DFT results

clean Al(111) surface, I atom (bonded to Si, and to Al of the surface; one of 2 alike) of intact adsorbed SiH2I2, surface concentration Γ = 0.91 nm⁻² | RPBE ΔSCF on r2SCAN+rVV10 geometries (remark: its lab check passed, but had no case like this) | I 3d5/2 core-level binding energy (CLBE, Fermi-level reference, aligned to one measured peak) 619.48 eV